First-principles data

Sb4S3SeTe2, sheet, +2% uniaxial strain along a shortest lattice vector by DFT (LDA) (remark: doubtful) → ionization potential 5.3 eV